With r2SCAN, we obtain for a Zn atom (bonded to 4 O; 3.43 Å from the defect) at interstitial H (charge -1; as a hydroxyl; nearest metals Zn at 2.5 Å, In at 2.6 Å, Zn at 2.6 Å, In at 3.0 Å and Zn at 3.0 Å) in underdense amorphous InGaZnO4 of density 4.75 g/cm³ (remark: such values missed their lab check; a learned potential made the glass; it may ionize in a larger cell; metals trap two of the electrons, and in HSE06 such forms are almost never as stable as charge +1) a C_Q(⁶⁷Zn) of 36.8 MHz and an electric-field-gradient (EFG) asymmetry η of 0.37.